{"formula": "monoclinic Lu3AlO6", "sg": "Cm", "xc": "PBEsol", "avg. distance from Lu to its 4 NNs [Å]": 2.180}